Calculations on the fourth transition state in the aqueous cleavage of the Ge-Sn bond of GeF3-SnH3 (a cluster model of GeSn) by F⁻ (3 further explicit waters, etchant at 1 mol/L, associative path; at this point: Ge-O forms) with B3LYP-D4/C-PCM yield a Ge-Sn distance (bond to the leaving group) of 4.653 Å, a magnitude of the imaginary frequency of 55 cm-1, a Ge-O distance (forming bond) of 3.265 Å and an angle between the forming bond and the bond to the leaving group of 105 degrees. Calculations on aqueous GeF3-SnH3 (before any attack on the bond shown by the dash) with B3LYP-D4/C-PCM yield a Ge-Sn distance (bond to the leaving group) of 2.672 Å. With B3LYP-D4/C-PCM, we obtain for the first transition structure for hydrolytic scission of the Ge-Sn bond of GeF3-SnH3, a molecular model of GeSn, in water (3 further explicit waters, in pure water, associative path; at this point: 2 Ge-O bonds form) a Ge-Sn distance (bond to the leaving group) of 2.644 Å and a magnitude of the imaginary frequency of 58 cm-1. Calculations on the first saddle point on the reaction path for Ge–Sn bond rupture by HF in water-solvated Ge(OH)3-SnH3 (cluster model for GeSn) (3 further explicit waters, etchant at 1 mol/L, associative path; at this point: Ge-F forms) with B3LYP-D4/C-PCM yield a Ge-Sn distance (bond to the leaving group) of 2.610 Å, a magnitude of the imaginary frequency of 50 cm-1, a Ge-F distance (forming bond) of 2.512 Å and an angle between the forming bond and the bond to the leaving group of 75 degrees. Calculations on the first intermediate in the aqueous cleavage of the Ge-Sn bond of Ge(OH)3-SnH3 (a cluster model of GeSn) by F⁻ (3 further explicit waters, etchant at 1 mol/L, associative path; at this point: adduct) with B3LYP-D4/C-PCM yield a Ge-Sn distance (bond to the leaving group) of 2.620 Å, a Ge-F distance (new bond) of 1.985 Å and an angle between the new bond and the bond to the leaving group of 88 degrees. With B3LYP-D4/C-PCM, we obtain for the first transition state (TS1) in the aqueous reaction of F⁻ with Ge(OH)3-SnH3 (GeSn model cluster, Ge-Sn scission) (3 further explicit waters, etchant at 1 mol/L, associative path; at this point: Ge-F forms) a Ge-Sn distance (bond to the leaving group) of 2.605 Å, a magnitude of the imaginary frequency of 76 cm-1, a Ge-F distance (forming bond) of 2.432 Å and an angle between the forming bond and the bond to the leaving group of 74 degrees. Calculations on the transition state in the aqueous oxidation of the Ge-Sn bond of GeH3-SnH3 (a cluster model of GeSn) by peracetic acid (3 further explicit waters, etchant at 1 mol/L, one-step oxidation; at this point: Ge-O forms, Sn-O forms, Ge-Sn breaks and O-O breaks) with B3LYP-D4/C-PCM yield a Ge-Sn distance (bond to the leaving group) of 2.769 Å, a magnitude of the imaginary frequency of 532 cm-1, a Ge-O distance (forming bond) of 2.466 Å and an angle between the forming bond and the bond to the leaving group of 57 degrees. Calculations on the second transition state for Ge–Sn bond cleavage by aqueous F⁻ in the GeSn cluster model GeH3-SnH3 (3 further explicit waters, etchant at 1 mol/L, direct path with no adduct; at this point: H transfer) with B3LYP-D4/C-PCM yield a Ge-Sn distance (bond to the leaving group) of 4.427 Å and a magnitude of the imaginary frequency of 1184 cm-1. Calculations on the transition state in the aqueous oxidation of the Ge-Sn bond of GeH2(OH)-SnH3 (a cluster model of GeSn) by HO2⁻ (3 further explicit waters, etchant at 1 mol/L, one-step oxidation; at this point: Ge-O forms, Sn-O forms, Ge-Sn breaks, O-O breaks and H transfer) with B3LYP-D4/C-PCM yield a Ge-Sn distance (bond to the leaving group) of 2.838 Å, a magnitude of the imaginary frequency of 439 cm-1, a Ge-O distance (forming bond) of 1.908 Å and an angle between the forming bond and the bond to the leaving group of 66 degrees. Calculations on the fourth intermediate in the aqueous cleavage of the Ge-Sn bond of GeF3-SnH3 (a cluster model of GeSn) by HF (3 further explicit waters, etchant at 1 mol/L, associative path; at this point: with the bond broken and a new group on the center) with B3LYP-D4/C-PCM yield a Ge-Sn distance (bond to the leaving group) of 5.550 Å, a Ge-O distance (new bond) of 1.792 Å and an angle between the new bond and the bond to the leaving group of 52 degrees. With B3LYP-D4/C-PCM, we obtain for the first TS in the Ge-Sn bond-breaking reaction of HF2⁻(aq) with the GeSn model cluster Ge(OH)3-SnH3 (3 further explicit waters, etchant at 1 mol/L, associative path; at this point: Ge-F forms) a Ge-Sn distance (bond to the leaving group) of 2.612 Å, a magnitude of the imaginary frequency of 61 cm-1, a Ge-F distance (forming bond) of 2.467 Å and an angle between the forming bond and the bond to the leaving group of 79 degrees.